Computed values

compound  space group  system  method  remark  result
Sc₂Fe₃Ir  R3̄m  -  HSE06 hybrid DFT  -  density of states within about 0.4 eV of the Fermi energy 0.254 states/eV per atom; spin polarization around the Fermi energy -4.45 %; largest atomic spin magnetic moment 2.967 Bohr magnetons
barium calcium tungstate (Ba₂CaWO₆)  C2/m  (010) slab, 8.8 Å thick  WC  -  VBM depth below vacuum 4.94 eV
Fe₂Pt₃Ni  P4/mmm  -  r2SCAN meta-GGA  -  formation energy per atom -0.26 eV/atom
Pb₅S₃SeTe  Imm2  neutral Pb monovacancy (site 1 of 5), 30-atom supercell  r2SCAN meta-GGA  -  mean outward relaxation of the nearest neighbours around the defect 0.157 angstrom; maximum atomic displacement in the host lattice 0.210 angstrom
SnWMoS₆  Cm  -  rVV10  doubtful: the gap is so narrow that the bands may be inverted  CBM effective mass 0.81 mₑ
Mn₂NiO₈  -  Mn-site Fe in a sheet, substitution level 1/6  GAM  -  theoretical highest occupied to lowest unoccupied eigenvalue gap 0.000 eV
W₃MoS₃Te₅  P1  S-site P (site 3 of 3), substitution level 1/6  rVV10  -  theoretical highest occupied to lowest unoccupied eigenvalue gap 0.000 eV
Cs₂NaScH₆  Fm3̄m  neutral Na-on-Sc antisite, 40-atom supercell  DFT (PBEsol)  -  net spin magnetization integrated over the cell 2 Bohr magnetons; largest atomic spin magnetic moment 0.236 Bohr magnetons
FeBi₂F₈  C2/m  -  DFT (PBEsol)  -  total magnetic moment per atom 0.36 μB/atom
TiNb₅ (100)  Cmmm  6.9 Å thick  HSEsol  doubtful: it includes the strain energy of another functional's geometry  surface energy σ 2.36 J/m2
FeAl3  P42/mnm  (001) surface, 15.7 Å film  r2SCAN meta-GGA  -  average nearest-neighbor distance ⟨dNN⟩ 2.335 angstrom; separation of the film's two opposite outermost atomic planes 15.10 angstrom; minimum interatomic distance 2.298 angstrom
Sn₂NiF₆  -  two-dimensional (2D) nanosheet  DFT (PBEsol)  -  VBM depth below vacuum 6.32 eV